According to B3LYP-D4/C-PCM, the sixth intermediate in the aqueous cleavage of the Si-O bond of SiF3-OSi(NH2)3 (a cluster model of silicon oxynitride) by HF2⁻ (3 further explicit waters, etchant at 1 mol/L, associative path; at this point: adduct) has a Si–O(leaving group) distance of 1.893 Å.
At the B3LYP-D4/C-PCM level, the third intermediate in the aqueous cleavage of the Si-O bond of SiF3-OB(OH)3⁻ (a cluster model of borosilicate glass) by HF (3 further explicit waters, etchant at 1 mol/L, associative path; at this point: adduct) shows a Si–O(leaving group) distance of 1.858 Å.
According to B3LYP-D4/C-PCM, the second transition state of H3PO4-aided water attack on the SiO2 model cluster Si(OH)3-OSi(OH)3 in aqueous solution (Si–O cleavage pathway) (3 further explicit waters, etchant at 1 mol/L, associative path; at this point: H transfer) has a Si–O(leaving group) distance of 1.856 Å and an imaginary frequency magnitude of 458 cm^-1.
At the B3LYP-D4/C-PCM level, the first transition state in the aqueous cleavage of the Si-O bond of Si(OH)3-OGe(OH)3 (a cluster model of SiGe's oxide) by HF with H3O⁺ (3 further explicit waters, etchant at 1 mol/L, its parts already together, associative path; at this point: Si-F forms and H transfer) shows a Si–O(leaving group) distance of 1.643 Å, an imaginary frequency magnitude of 181 cm^-1, a length of the forming Si–F bond of 2.078 Å and an angle θ between the incipient bond and the bond to the leaving group (LG) of 86 °.
At the B3LYP-D4/C-PCM level, the first transition state in the aqueous cleavage of the Si-O bond of Si(NHSiH3)(OSiH3)(OH)-OSiH3 (a cluster model of silicon oxynitride) by HF (3 further explicit waters, etchant at 1 mol/L, associative path; at this point: Si-F forms) shows a Si–O(leaving group) distance of 1.647 Å, an imaginary frequency magnitude of 157 cm^-1, a length of the forming Si–F bond of 2.236 Å and an angle θ between the incipient bond and the bond to the leaving group (LG) of 82 °.
At the B3LYP-D4/C-PCM level, the sixth transition state in the aqueous cleavage of the Si-O bond of SiF3-OSi(NH2)3 (a cluster model of silicon oxynitride) by water (helped by H3PO4) (3 further explicit waters, etchant at 1 mol/L, associative path; at this point: Si-O breaks) shows a Si–O(leaving group) distance of 2.352 Å and an imaginary frequency magnitude of 59 cm^-1.
At the B3LYP-D4/C-PCM level, the first transition state encountered when aqueous F⁻ breaks the Si-O bond of Si(OSiH3)(OH)2-OSiH3 (a cluster representing SiO2) (3 further explicit waters, etchant at 1 mol/L, associative path; at this point: Si-F forms) shows a Si–O(leaving group) distance of 1.650 Å, an imaginary frequency magnitude of 136 cm^-1, a length of the forming Si–F bond of 2.177 Å and an angle θ between the incipient bond and the bond to the leaving group (LG) of 82 °.
At the B3LYP-D4/C-PCM level, the second transition state in the aqueous cleavage of the Si-O bond of SiH(OSiH3)2-OSiH3 (a cluster model of hydrogen silsesquioxane) by acid hydrolysis with H3O⁺ (3 further explicit waters, etchant at 1 mol/L, associative path; at this point: Si-O breaks and H transfer) shows a Si–O(leaving group) distance of 2.101 Å and an imaginary frequency magnitude of 502 cm^-1.